Calculated properties

r2SCAN gives a dilute solid solution of oxygen in Ti₂PtN (space group Cmcm, #63) a solution energy of O on the N site of -4.43 eV, a heat of solution of oxygen on the nitrogen sublattice at the solubility limit of 0.23 eV and a volume change per O atom substituting for N of 0.0 Å3.